With HSE, we obtain for Sc2Ga2SiO8 (C2/m) a calculated maximum gap around the Fermi energy of 5.206 eV and a calculated energy gap between occupied and unoccupied states of 5.206 eV.

Calculations on trigonal HgZnSeTe (11-20) (P3m1) (6.4 Å film) with PET-OMAD-S (machine-learned potential) yield a surface energy σ of 0.14 J/m².

With r²SCAN+rVV10, we obtain for monoclinic PbSnTe$_{2}$ (010) (C2/m) (11.5 Å film) (remark: doubtful: it includes the strain energy of another functional's geometry) a surface energy σ of 0.51 J/m².

With MACE-MPA-0 (machine-learned potential), we obtain for O substituting for C in Hf3CN2 (P-3m1) (1 in 4) a substitution energy E$_{sub}$ of -3.15 eV.

Calculations on 3C-Ag (111) (21.5 Å film) with r²SCAN (remark: doubtful: it includes the strain energy of another functional's geometry) yield a surface energy σ of 0.89 J/m². When Ag (Fm-3m) is measured, the mean surface energy is 1.14 J/m² (crystal-vapor).

With GGA-PBEsol, we obtain for a neutral Ge monovacancy (site 8 of 9) in monoclinic Ge$_{3}$Si (Cm) (36-atom cell) a calculated energy gap between occupied and unoccupied states of 0.000 eV.

Calculations on F substituting for O in MgO (Fm-3m) (1 in 16) with GGA-PBEsol yield a substitution energy E$_{sub}$ of 2.73 eV.

Calculations on the (100) surface of InAl2P3 (Imm2) (4.0 Å film) with HSE06@PBE yield a calculated minimum direct band gap of 3.067 eV.